Computed values

According to PET-MAD, Ti3GeC2 MAX phase (temperature: 1600) has a difference between the largest and the smallest expansion along the cell's axes, from 300 K to 1600 K, in dynamics under a universal potential of 0.2 10⁻⁶/K.